{"formula": "HMnCl3", "case": "copper-for-manganese substitution in a sheet, on 1 of 6 sublattice sites", "xc": "r²SCAN", "remark": "not the ground state", "energy of substitution [eV]": 2.80}
{"formula": "AlGa2P2Sb (010)", "sg": "Imm2, orthorhombic", "case": "12.0 Å thick layer", "xc": "MVS", "E_vac − E_VBM [eV]": 5.14}
{"formula": "Bi2MgO4 (010)", "sg": "C2/m, monoclinic", "case": "5.0 Å thick layer", "xc": "r²SCAN", "theoretical minimum direct band gap [eV]": 2.121}
{"formula": "SnPbTe2", "case": "(11-20) thin film, ~9 Å thick ({110} of the parent cubic lattice)", "xc": "HSE06", "theoretical minimum direct band gap [eV]": 1.029}
{"formula": "TaRu3Si2", "sg": "P4/mmm", "xc": "PBEsol", "ΔE_f [eV atom⁻¹]": -0.61}
{"formula": "Pt2TiZrSi2", "sg": "P-4m2, tetragonal", "case": "gallium-for-silicon substitution (site 2 of 2), on 1 of 8 sublattice sites", "xc": "DD-r²SCANH", "theoretical widest band gap in the vicinity of the Fermi level [eV]": 1.291, "theoretical HOMO-LUMO gap [eV]": 0.000}
{"formula": "MoNi8", "sg": "I4/mmm", "case": "neutral Ni vacancy (next to 2 Mo and 10 Ni), 27-atom cell, Mo-rich", "xc": "r²SCAN", "E_form [eV]": 1.56}
{"formula": "CsRbPb2Bi2", "sg": "Imm2", "case": "(010) surface, 14.0 Å film", "xc": "N12", "electron affinity χ [eV]": 2.63}